Crystal & Symmetry & System & Functional & γ$_{surf}$ [J/m^2] \\
\hline
tetragonal Mg1 Ni1 Si1 & P4/nmm, tetragonal & (100) surface, 7.7 Å film & r2SCAN+rVV10 & 1.47 \\